Calculations on Mg6In5Ga (C2/m) with r2SCAN yield an abs. cross section per particle volume (small sphere in water, 400–700 nm) of 7.2 μm²/μm³ and an abs. cross section per particle volume (small sphere in water, 700–1350 nm) of 1.9 μm²/μm³.